| Compound | Space group | Case | Functional | Remark | Result |
|---|---|---|---|---|---|
| SiC | #216 | substitutional Fe on the Si site at the C-core 90° Shockley partial, Burgers vector 1/6⟨112⟩, line along ⟨110⟩, glide plane (111), core structure: glide set, with the double-period reconstruction, one defect per 12.3 Å of line | r2SCAN | - | distance from Fe to its nearest atom (at the core, charge 0) 1.92 Å; Löwdin charge of Fe (at the core, charge 0) 1.30 e; Hirshfeld moment of Fe (at the core, charge 0) 3.20 μB; distance of its best site from the core's centre (charge 0) 0.7 Å; excess Voronoi volume of its best site in the clean core (charge 0) 5.1 % |
| interstitial Fe in amorphous Si3N4 | - | charge +3, mean over cells' lowest sites | r2SCAN | this method missed its lab check; a learned potential made the glass; charge or spin leaves the guest in some cells; the guest binds to a flaw of the glass in some cells | distance from Fe to its nearest atom 1.93 Å |